First-principles data

formula & space group & system & method & remark & result \\
\hline
single Co atom on a freestanding h-BN sheet, one layer thick, with one B atom removed & - & where the adatom comes to rest & r²SCAN+rVV10 & this method missed its lab check & vertical distance from the sheet midplane 0.98 Å \\
the reaction CH3C(CH2)(CH3)N* → CH3C(CH2)CH3* + N* on W(110) & - & - & r²SCAN+rVV10//rev-vdW-DF2 & not checked against measurements & ΔEr (each adsorbed species calculated separately) -0.59 eV \\
amorphous form of InGaZnO4 & - & Zn atom (bonded to 4 O; 3.65 Å from the defect) at an O vacancy holding one H (charge +1; as H on metal; the missing O was bonded to 1 Ga and 2 Zn; nearest metals Zn at 1.9 Å, Zn at 2.1 Å, Ga at 2.1 Å, Zn at 2.8 Å and In at 3.3 Å) & DFT-r2SCAN & not checked against measurements; a learned potential made the glass; includes a lasting rearrangement of the glass; without the cell's charged background, about 0.2 eV higher per unit of positive charge; with the core hole its sign may differ & initial-state Zn 1s core-level shift (CLS) from the mean Zn binding energy in the defect-free film 0.23 eV; initial-state Zn 1s core-level binding energy shift relative to the same atom in the defect-free structure -0.03 eV \\
amorphous 5:1:3 indium-gallium-zinc oxide & - & O atom (bonded to 3 In and 1 Ga at 1.85 to 2.34 Å), defect-free, melt-quenched sample 1 & DFT-r2SCAN & such values missed their lab check; a learned potential made the glass & ¹⁷O C_Q 2.51 MHz; asymmetry ηQ of the quadrupole coupling tensor 0.44 \\
isolated system of one neutral manganese atom and one neutral niobium atom & - & lowest-energy state found, separate α and β spatial orbitals & scalar-relativistic r²SCAN & - & expectation value of the total spin-squared operator S² at r = 0.25 Å 0.00; expectation value of the total spin-squared operator S² at r = 0.3 Å 2.02; expectation value of the total spin-squared operator S² at r = 0.35 Å 2.02; expectation value of the total spin-squared operator S² at r = 0.4 Å 2.01; expectation value of the total spin-squared operator S² at r = 0.45 Å 2.06; expectation value of the total spin-squared operator S² at r = 0.5 Å 2.18 \\
the gas-phase dissociative electron attachment e⁻ + Ph → C6H4⁻ (SMILES c1ccccc#1) + H & - & parent molecule: phenyl radical & PBE0-D3(BJ)//ωB97X-D3(BJ) & not checked against measurements & thermochemical threshold at 0 K 2.95 eV \\
an adlayer of Cp on Co(0001) & - & 0.85 nm² cell & r²SCAN+rVV10//rev-vdW-DF2 & not checked against measurements; its magnetic state may differ from rev-vdW-DF2's & mean energy of formation per adsorbate from CH4(g) and H2(g) at 3.5 per nm² 5.48 eV \\
TiN(100) + 5.6 F/nm² (adsorbed on the bare surface) & - & reaction 1/2 F2(g) → F(surface), 0.71 nm² surface cell & RPBE//r²SCAN+rVV10 & not checked against measurements & average reaction energy from zero to this coverage -4.00 eV; average reaction energy from 2.8 per nm² to this coverage -3.92 eV \\
AlSb & F-43m & interstitial Ru & DFT-HSE06 & a lower state may be missing; this method missed its lab check & highest stable charge state 1 e \\
homogeneous gas reaction in which WOCl4 and AlH3 swap ligands to yield WH(O)Cl3 and AlH2Cl & - & - & transition-state theory with Eckart tunneling on ωB97M-V//ωB97X-D3(BJ) (ωB97X-V for some structures) & not checked against measurements; in ωB97M-V at 300 °C it's limited by collisions, so only an upper bound; overstated, as the saddle lies below the reactants & log10 of the bimolecular rate constant in cm³/(molecule·s) at 100 °C (high-pressure limit) -9.4; log10 of the bimolecular rate constant in cm³/(molecule·s) at 200 °C (high-pressure limit) -9.3; log10 of the bimolecular rate constant in cm³/(molecule·s) at 300 °C (high-pressure limit) -9.3; log10 of the bimolecular rate constant in cm³/(molecule·s) at 400 °C (high-pressure limit) -9.3 \\
silicon (Si) & - & Au–N defect pair (Au_Si–N_Si), charge -1, spin 1/2, about Cs symmetry, nucleus: Si with 4 Si at 2.31 to 2.36 Å, 3.83 Å from the atom with the most spin, mean of 2 alike & DD-PBE0 on HSE06 geometries & the isotropic part lacks core polarization & Fermi-contact hyperfine coupling a for silicon-29 -18.8 MHz; anisotropic ²⁹Si hyperfine constant b (A∥ = a + 2b) -2.54 MHz \\
α-arsenic selenide & - & As-site In (In_As), Wyckoff 4e, CN = 3 (Se), ⟨d⟩ = 2.42 Å, μ = μ(pure element) for each species & DFT-HSE06 & a lower state may be missing; not checked against measurements & charge-state -1 formation energy (EF at the VB maximum) 1.40 eV; charge-state -2 formation energy (EF at the VB maximum) 3.33 eV \\
bare (10-10) face of AlN & - & O atom (in CHO2; bonded to C, and to Al of the surface; one of 2 alike) of reacted HCOOH (split into CHO2 (on Al) and H (on N)), adsorption density 1.08 nm⁻² & HSE06 ΔSCF on r²SCAN+rVV10 geometries & not checked against measurements; other products may be lower; less sure, as electrons probably drifted into a level that the hole pulls down & O 1s core-level shift with respect to C-bound O in gaseous HCOOH -0.79 eV \\
Ge4Hf3Ni4 & Immm, no. 71 & r2SCAN-relaxed structure, a < b < c & r²SCAN + spin-orbit coupling & - & ρ₀λ product along a (constant mean free path approximation) 27.6 ×10⁻¹⁶ Ω m²; resistivity–mean free path product for transport along b, constant-λ approximation 38.9 ×10⁻¹⁶ Ω m²; resistivity–mean free path product for transport along c, constant-λ approximation 57.3 ×10⁻¹⁶ Ω m²; ρλ (constant λ, from direction-averaged σ) 37.8 ×10⁻¹⁶ Ω m² \\
cubic SiC (3C, F-43m) doped with 7.6×10²⁰ cm⁻³ Ge (1.56% of the C sites) & - & periodic neutral impurities, r2SCAN lattice of the undoped host, spin-orbit coupling neglected & TASK on r²SCAN geometries & not checked against measurements & conduction band velocity renormalization v/v_undoped at the nominal Fermi level for one electron per dopant (corrected for Brillouin-zone folding) 1; conduction-band spectral weight after unfolding, at the energy one electron per impurity atom would reach 96 %; Ge contribution to the conduction band at the energy reached by filling it with one electron per dopant 1.5 %; pre-doping CB weight on the replaced atom at EF for 1 e⁻ per dopant 0.4 % \\
Li substituted at the Ta position in non-crystalline Ta50Si20N30 & - & arithmetic mean over sites & RPBE on r²SCAN geometries & not checked against measurements; a learned potential made the glass & formation energy of the substitutional atom, bulk Li and Ta references 0.44 eV \\
amorphous 1:3:2 indium-gallium-zinc oxide & - & O atom (bonded to 3 Ga at 1.85 to 1.93 Å), defect-free, melt-quenched sample 2 & LAK on r²SCAN geometries & such values missed their lab check; a learned potential made the glass & ¹⁷O C_Q 5.85 MHz \\
amorphous TiO2 with 4.1 OH/nm² & - & tetrakis(dimethylamido)hafnium adsorbed on a full inhibitor layer of bis(dimethylamino)dimethylsilane (bound by SiMe2(NMe2)2 + H* → SiC4H12N* + C2H7N; 2.0 per nm²), less one molecule per cell,, 1.46 nm² surface unit cell, gas-phase pressure of 10 Pa & transition-state theory on rev-vdW-DF2//r²SCAN+rVV10 & not checked against measurements; one patch of a glass that a learned potential made; with estimated vibrations & log10 of the equilibrium site occupancy (fraction of sites) by the intact molecule at 250 °C, neglecting reactions -4.3 \\
wurtzite AlN co-doped with Mg (16.7% of cation sites) and Ti (16.7% of cation sites) & - & (0001)-oriented film at 0% biaxial strain, single Al32Mg8Ti8N48 special quasirandom structure & r²SCAN+rVV10 & not checked against measurements & longitudinal acoustic velocity along c (open circuit) 9.40 km/s \\
gaseous [Y(OSiMe3)3]2 & - & - & PBE0-D3(BJ) & - & dipole moment of the molecule, μ 0.01 D; highest occupied molecular orbital (HOMO) energy -7.40 eV; calculated HOMO-LUMO separation 6.65 eV; zero-point correction 1811.8 kJ mol⁻¹; S°(298 K) 1324 J/(mol K); wavenumber of the strongest IR-active mode in the harmonic approximation 964 cm^-1 \\
ruthenium metal (Ru) & P63/mmc, no. 194 & (2-1-10) slab, vicinal surface without reconstruction, (10-10) terraces ending in two closely spaced planes, edge termination most favoured by PBEsol, whose most undercoordinated atom is 7-coordinate Ru & DFT-PBEsol & not checked against measurements & surface energy per unit area 3.9 J/m² \\
homogeneous gas reaction in which AlH(CH3)2 and SiH2I2 swap ligands to yield Al(CH3)2I and SiH3I & - & - & CCSD(T)//ωB97X-D3(BJ) & not checked against measurements; its basis overbinds saddles with such heavy atoms, so the barrier is probably too low & singlet TS enthalpy relative to isolated reactants (T = 298 K) -3.4 kJ mol⁻¹ \\
loss of one H atom from adsorbed CH3OH to the Ir(111) surface, leaving CH2OH* and H*, at a fluorine precoverage of 13.6 atoms per nm² & - & surface cell area 1.03 nm² & optB88-vdW//rev-vdW-DF2 & the same calculation in rev-vdW-DF2 missed its lab check on clean surfaces' barriers; any barrier to entering the layer is left out & ETS − E(gas-phase reactant) -1.27 eV \\
α-cristobalite SiO2(101) with 4.9 single silanols per nm² & - & band of the Si-O stretch of O bonded to Hf and Si (mixed with the symmetric Hf-O stretch of O bonded to Hf and Si; the higher in wavenumber of 2 such; one mode per cell) at the reacting site after the step Hf-O-H* + SiCl4 → Hf-O-SiCl3* + HCl (earlier: HfCl4 binds at O-H and loses Cl as HCl, then H2O replaces the grafted group's Cl with OH, releasing HCl (three times)), 1.6 nm² cell & DFT-PBEsol & not checked against measurements; a dipole slope is far from the other methods'; the product may have lower forms; rough, from few k-points & in-plane infrared intensity Ix + Iy per cell 440 km/mol \\